orthorhombic NaMnScTe₃ in Cmcm, No. 63; r²SCAN+rVV10; nearest neighbours (Mn–Te): 2.65 Å; nearest neighbours (Sc–Te): 2.94 Å; nearest neighbours (Na–Te): 3.30 Å
monoclinic Gd₂MgPtO₆ in P2₁/c, No. 14; r2SCAN meta-GGA; nearest neighbours (Pt–O): 2.02 Å; nearest neighbours (Mg–O): 2.04 Å; nearest neighbours (Gd–O): 2.28 Å
triclinic C₁₆H₁₃NO₂ in P-1, No. 2; r²SCAN+rVV10; nearest neighbours (H–O): 0.99 Å; nearest neighbours (C–H): 1.08 Å; nearest neighbours (C–O): 1.24 Å; nearest neighbours (C–N): 1.35 Å; nearest neighbours (C–C): 1.38 Å
monoclinic Ba₂CaTc₂N₆ in C2/m, No. 12; r2SCAN meta-GGA; nearest neighbours (Tc–N): 1.75 Å; nearest neighbours (Ca–N): 2.42 Å; nearest neighbours (Ba–N): 2.87 Å